First-principles data

rev-vdW-DF2 with HSE06 band edges run on AlSb, Br_{Sb} defect, atoms exchanged with reservoirs of the pure elements (remark: not checked against measurements) finished: formation energy with Fermi level in mid gap = 1.08 eV, most stable charge with Fermi level in mid gap = 0.00 e
HSE06 ΔSCF on r²SCAN+rVV10 geometries run on GaN(10-10) (clean surface), C atom (bonded to 3 H and Pt; C-Pt 2.04 Å; one of 2 alike) of intact adsorbed Pt(MeCp)Me3, adsorption density 1.01 nm⁻² (remark: its lab check passed, but had no case like this; partly dissociated, with a bond stretched by over 18%; at best metastable, as a reacted form is lower) finished: core-level C 1s binding energy (from the vacuum level of the adsorbate-free surface, calibrated to one measured line) = 288.96 eV
harmonic transition-state theory on rev-vdW-DF2 run on SiH₂I₂(ads) → SiHI₂(ads) + H(ads) on Si-terminated IrSi(011), axes b < a < c, at an F precoverage of 5.1 nm⁻², slab cell with a surface area of 1.57 nm² (remark: this method missed its lab check on clean surfaces' barriers; it may split as it lands; the saddle is mainly another motion than the bond's breaking) finished: log10 of the forward rate constant in s⁻¹ (200 °C) = 11.5, log10 of the forward rate constant in s⁻¹ (300 °C) = 11.6, log10 of the forward rate constant in s⁻¹ (400 °C) = 11.7
LC-ωPBE-D3(BJ)/SMD//B3LYP-D4 run on Si(OSiH₃)(OH)₂–OH + H2O (aqueous Si–O cleavage, SiO₂ cluster model), 3 additional explicit water molecules, pure water, associative mechanism (remark: this method missed its lab check; the change with temperature is unreliable) finished: log10 of the Eyring rate per bond in s⁻¹ (80 °C, in pure water) = -1.2, log10 of the Eyring rate per bond in s⁻¹ (160 °C, in pure water) = -0.4